Computed values

Crystal	Symmetry	System	Functional	Remark	Result
ZnRb2AsH	P21/m, no. 11	(010) facet, d_slab = 8.4 Å	r²SCAN	-	electron affinity χ 1.11 eV
calcium ruthenium oxide CaRuO3	P6322, no. 182	Na substitutional on Ca, 1/6 substitution	HSE	doubtful: the cells may differ in a second way, such as a distortion that only some of them made, so their differences needn't come from the stated change	ΔE_sub 3.41 eV
MgBeC	F-43m	-	r2SCAN+D3(BJ)	-	directional harmonic mean hole mass ⟨1/mh*⟩⁻¹ 0.405 mₑ; ΔE_mix vs. Fm-3m Mg2C and Fm-3m Be2C 226.5 meV/atom
W5Mo3	R32	neutral Mo vacancy, 32-atom cell, W-rich	HSE	doubtful: it includes the strain energy of another functional's geometry	E_form 4.60 eV